Simulation summary

CFC(O)O adsorbed on the Rh(211) surface / rev-vdW-DF2 / shortest interfacial O–Rh bond, adsorbate O to surface Rh: 2.09 Å / shortest interfacial C–Rh bond, adsorbate C to surface Rh: 2.01 Å / max. O-C bond length (adsorbate): 1.28 Å / length of the C–C bond in the adsorbed state: 1.52 Å / intra-adsorbate C–F bond length: 1.38 Å